We ran r2SCAN with spin-orbit coupling on ordered Cd₀.₅Zn₀.₅Te (I-42d) and found that its E_inv (r2SCAN, negative for inverted bands) is 1.23 eV. We ran r2SCAN with spin-orbit coupling on Sb₂Te₂S (R-3m) and found that its E_inv (r2SCAN, negative for inverted bands) is 0.07 eV. We ran r2SCAN with spin-orbit coupling on ThH₂I₂ (R-3m) and found that its E_inv (r2SCAN, negative for inverted bands) is 2.30 eV. When WBSe (R-3m) is calculated with r2SCAN with spin-orbit coupling, the E_inv (r2SCAN, negative for inverted bands) is 0.75 eV.